DFT results

Compound, Symmetry, System, Functional, Remark, Result
Y₅Si₃C, P6₃/mcm, uniaxially strained by +2.4% along [11̄00], PBE, -, "energy relative to the unstrained cell 4.706 meV/atom; uniaxial stress, positive in tension 2.960 GPa"
Ti8C5, R-3m, -1.5% uniaxial strain along [0001], PET-OMAD-S (machine-learned potential), -, "energy relative to the unstrained cell 2.098 meV/atom; uniaxial stress, positive in tension -4.016 GPa"
WMo₃S₄Se₄, P3m1, shear strain of +5.4% between the [112̄0] and [11̄00] directions, GFN1-xTB (tight binding), -, energy relative to the unstrained cell 9.962 meV/atom; shear stress 3.192 GPa
ordered GeS₀.₅Se₀.₅, Pmn2₁, shear strain of +3.6% between the [100] and [001] directions, PBE, doubtful: it includes the strain energy of another functional's geometry, energy relative to the unstrained cell 2.888 meV/atom
LiMg, P-6m2, "+1.5% biaxial strain in the (10-10) plane, other dimensions held", MEAM (force field), -, "energy relative to the unstrained cell 1.224 meV/atom; mean in-plane stress, positive in tension 0.613 GPa"
La3Ni2B2N3, I4/mmm, -2.4% biaxial strain in the (001) plane, MACE-MPA-0 (machine-learned potential), -, "energy relative to the unstrained cell 11.45 meV/atom; mean in-plane stress, positive in tension -5.581 GPa"
AuCuSn₂, P3̄m1, "(101̄0) in-plane biaxial strain of -2.4%, no out-of-plane cell relaxation", PET-MAD-S 1.6 (machine-learned potential), -, "energy relative to the unstrained cell 14.79 meV/atom; mean in-plane stress, positive in tension -5.074 GPa"
Nb3Cr2N5, C2/m, "+3.6% biaxial strain in the (100) plane, other dimensions held", MACE-MPA-0 (machine-learned potential), -, "energy relative to the unstrained cell 29.53 meV/atom; mean in-plane stress, positive in tension 12.04 GPa"